Computed values

- zeta′-Au5Sn: HISS density of states within about 0.4 eV of the Fermi level 0.230 states/eV per atom
- alpha-FeSi2, platinum on the silicon site (Pt_Si), 25% Pt: PBEsol+DMFT largest lasting moment of a d shell in the paramagnet 0.331 μB, largest instantaneous moment of a d shell 1.690 μB